Computed values

With r2SCAN+rVV10, we obtain for Pm-3m HfRu(110) on F-43m AlSb(110) (remark: this method failed a lab check: work of separation) a work of separation of 2.42 J m⁻².

With r2SCAN+rVV10, we obtain for the Zr2N2S (10-10) (P63/mmc)/MoTe2 (0001) (P63/mmc) interface, lattice match 2 a work of separation of 0.266 J m⁻², a shortest interfacial contact distance of 3.40 angstrom and an interfacial dipole shift of 0.147 eV.